With RPBE, we obtain for Cu substituting for Al at the Σ5 (310)[001] symmetric tilt grain boundary in θ-CuAl2 (one antisite atom per 0.91 nm²) (remark: not checked against measurements) a segregation energy at the most stable site, relative to a substitutional site in bulk CuAl2 (negative = favorable segregation) of -0.52 eV.